compound; symmetry; case; theory; remark; formation energy per atom [eV/atom]
SiGeN2O; P21; -; DFT-r2SCAN; -; -1.2
PdPb4; Ccce; -; PET-MAD-S 1.6 (machine-learned potential); -; -0.2
AlI2Pd5; I4/mmm, tetragonal; two-dimensional (2D) nanosheet, 1 layer; DFT-PBE; doubtful: it includes the strain energy of another functional's geometry; -0.4
MnP-type GePd; Pnma, orthorhombic; -; DFT-PBEsol; doubtful: it includes the strain energy of another functional's geometry; -0.5
AlGaInO6Sc; Cm, monoclinic; -; MACE-MPA-0 (machine-learned potential); -; -2.5
ordered Si0.5Sn0.25Ge0.25; Cm, monoclinic; -; DFT-PBE; doubtful: it includes the strain energy of another functional's geometry; 0.1
B4NP3; P-43m, cubic; -; SevenNet-l3i5 (machine-learned potential); -; -0.3
ordered GaP0.5Sb0.5; Pmc2_1, orthorhombic; -; MACE-MPA-0+D3(BJ) (machine-learned potential); -; -0.2
NbO5V; Pmc2_1, orthorhombic; -; DFT-PBE; -; -2.4
ordered Mg0.5Zn0.375Cd0.125Te; R3m, rhombohedral; -; DFT-PBEsol; -; -0.6
SnTe5; -; two-dimensional (2D) nanosheet; DFT-PBEsol; doubtful: it includes the strain energy of another functional's geometry; 0.2
B2NP; R3m, rhombohedral; -; DFT-PBEsol; doubtful: it includes the strain energy of another functional's geometry; -0.3
LiS3Te2Y3; P-62m, hexagonal; -; MACE-MPA-0 (machine-learned potential); -; -1.4
ordered In0.5Ga0.5AlO3; Cm, monoclinic; -; MS2; doubtful: it includes the strain energy of another functional's geometry; -2.5
O8ScTa2Y; P2, monoclinic; -; DFT-r2SCAN; doubtful: it includes the strain energy of another functional's geometry; -3.5
GaLaSe3; R3c, rhombohedral; -; DFT-PBE; -; -1.2
Ga2STe2; Cc, monoclinic; -; PBE+D3(BJ); -; -0.4
L11 PtCu; R-3m; -; DFT-PBE; -; -0.2
CHf2N2Ti; Imm2, orthorhombic; -; DFT-PBE; -; -1.5
Cd6S5Se; P3m1, trigonal; -; DFT-PBEsol; -; -0.6
Mg4Zn3HgSe2Te6; Cm; -; MACE-MPA-0 (machine-learned potential); -; -0.7
MgMnN2; I-42d, tetragonal; -; MACE-MPA-0 (machine-learned potential); -; -0.5
Se5Ta2; C2/m, monoclinic; -; DFT (LDA); doubtful: it includes the strain energy of another functional's geometry; -0.6
NbSe2; P6_3/mmc, hexagonal; two-dimensional (2D) nanosheet, 1 layer; PET-OMAD-S (machine-learned potential); doubtful: it includes the strain energy of another functional's geometry; -0.9